When the (110) surface plane of VCr₂Mn (F4̄3m) (t_film = 4.0 Å) is calculated with PBEsol (remark: doubtful), the surface energy is 3.3 J/m2.